DFT results

crystal & space group & case & lab value & theory & remark & calculated band gap [eV] \\
\hline
La$_2$IrPd & Amm2 & - & - & HSE06 & - & 0.0 \\
Au$_8$SeF$_6$ & R-3 & in the Au$_8$SF$_6$ lattice & - & HSE06 & doubtful & 0.8 \\
AgAuO2 & Cmcm & on the lattice of NaAuO2 & - & HSE06 & - & 1.5 \\
InGaNAs & R3m & - & - & HSE12s & - & 0.0 \\
YAlF$_6$ & Fm-3m & in the YGaF$_6$ lattice & - & HSE06 & - & 9.3 \\
Na$_4$Cu$_2$PSb & Amm2 & - & - & HSE06 & - & 1.2 \\
Ti$_2$S & P-3m1 & in the Zr$_2$S lattice & unstrained Ti2S (Pnnm): band gap 0 eV (metallic, no gap) & HSE12+SOC & - & 0.0 \\
BaSrMg$_4$Ag$_6$ & P6/mmm & under biaxial strain of +3% in the (10-10) plane & - & HSE06 & - & 0.0 \\
Ca$_2$ScS$_3$ & P-3m1 & in the Ca$_2$YS$_3$ lattice & - & PBEsol+SOC & - & 0.0 \\
AgSiAs & R3m & - & - & HSE06 & - & 1.3 \\
Sr$_3$PtO$_4$ & I4/mmm & in the Ba$_3$PtO$_4$ lattice & - & GGA-PBEsol & - & 1.7 \\
Ba2SeH2 & I4/mmm & on the lattice of Sr2SeH2 & - & SCAN0 & - & 3.8 \\
CsScSe2 & P-3m1 & - & - & QSGW & - & 3.2 \\
TiAsPS6 & R3 & - & - & GW (G₀W₀@PBEsol) & - & 2.5 \\
HfWTi$_2$Si$_4$ & Pm & - & - & HSE06 & - & 0.0 \\
high-pressure clinoenstatite (MgSiO3) & C2/c & -2.25% biaxial strain in the (001) plane & unstrained MgSiO3 (enstatite, Pbca): band gap 8.8 eV (300 K, normal-incidence specular reflectance) & MS1 & - & 5.5 \\
Li$_2$NaInCl$_6$ & R3 & (10-10)-plane biaxial strain: -2.4%, cell clamped out of plane & - & evGW@r²SCAN & - & 7.4 \\
SnGe & P-6m2 & +1.5% uniaxial strain along [0001], other dimensions held & - & HISS & - & 0.0 \\
WSnS$_2$Se$_2$ & P-3m1 & - & - & HSE06 & - & 0.0 \\
Si4C3Ge & I-42m & +1.6% uniaxial strain along [001] & - & HSE06 & - & 0.8 \\
In$_2$Au$_2$Pd & P-3m1 & - & - & HSE06 & - & 0.0 \\
KNaTl$_2$I$_4$ & P2/m & uniaxially strained by +3% along [100] & - & evGW@r²SCAN & - & 4.8 \\
TiSiS$_4$ & I4$_1$/amd & - & - & HSE06 & - & 1.7 \\
Zn$_3$SnO & Pm-3m & - & - & r²SCAN+rVV10 & - & 0.0 \\
LaMo$_2$Si$_2$C & P4/mmm & uniaxially strained by +0.8% along [110] & - & HSE06 & - & 0.0 \\
ZrIrCuIn & F-43m & - & - & r²SCAN & - & 0.0 \\
Zr$_4$RuCu & Cmmm & under biaxial strain of +1% in the (100) plane & - & r²SCAN & - & 0.0 \\
Ru$_4$PtAl$_5$ & P4/mmm & - & - & PBEsol+DMFT & - & 0.0 \\
Bi2S2Se & C2/m & - & - & HISS+SOC & - & 0.8 \\
Ag$_2$SnSe$_2$Te & Cmc2$_1$ & - & - & GW (G₀W₀@r²SCAN) & - & 0.5 \\
Ga3In2As4Sb & Cm & - & - & HSE03 & - & 0.4 \\
ScAuAg & I4mm & uniaxially strained by -1% along [110] & - & HSE12s & - & 0.0 \\